DFT results

Rh in Fm-3m, cleavage through a sheet of Ir on Rh sites in the (111) plane, 4.0 Ir per nm² or 1 per 4 primitive cells of the plane, neutral cell, cut between atomic planes 2.19 Å apart by RPBE on rescaled r²SCAN geometries (remark: the same calculation in r2SCAN missed its lab check) → change in the relaxed work of separation per Ir atom (its segregation energy from the crystal to the new surface, negative if it embrittles) 0.13 eV, relative change in the relaxed work of separation (from the pure crystal's) 2.2 %